Calculated properties

Crystal & Symmetry & Functional & Remark & Mean electron mass [m_e] \\
\hline
Mo$_{2}$S$_{7}$SeW$_{2}$ & P1 & HLE17 & doubtful & 0.74 \\